First-principles data

Ti4AgCu3Al4 [Amm2], neutral Cu vacancy (site 2 of 2), 36-atom cell; r²SCAN; mean outward NN displacement Δr around the defect: -0.016 Å; greatest distance moved by any host atom: 0.163 Å
Sc2Mo2B3 [P-1]; r²SCAN; cell volume per atom: 14 Å³ per atom
Mg₂PbMnO₆ [R3], Sb(Mg) center (site 1 of 2), substitution level 1/8; r²SCAN+rVV10 (remark: doubtful: the moment doesn't fit the electron count, so bands are partly filled on this k-mesh); total spin magnetic moment of the cell: 12.77 μ_B; largest on-site spin moment: 2.909 μ_B
Ba₂TlNbO₆ [C2/m], P(O) center (4-fold site), substitution level 1/24; r²SCAN; calculated maximum gap around the Fermi energy: 1.018 eV; calculated energy gap between occupied and unoccupied states: 1.018 eV
Ta₂Nb₄C₃ [Cm]; PBEsol+DMFT; max. long-lived d moment (PM state): 0.041 μ_B; max. instantaneous d moment: 1.682 μ_B
Nb₂Si₃C₅ [P3m1], B(C) center (site 3 of 5), substitution level 1/20; BEEF-vdW; energy of substitution: 0.9 eV
Y₃PSb₂ [Fmmm]; HSE06; cell volume per atom: 27 Å³ per atom
Co₆BGe₂ [P6̄2m]; PBEsol; calculated band-gap energy: 0.0 eV